DFT results

crystal  symmetry  case  method  volume per atom [Å³/atom]
W2Ag  Fmmm  +1.5% uniaxial strain along [100]  EAM (force field)  17
trigonal PbGa<sub>2</sub>H<sub>2</sub> (lead gallium hydride)  P-3m1  -  PBEsol  15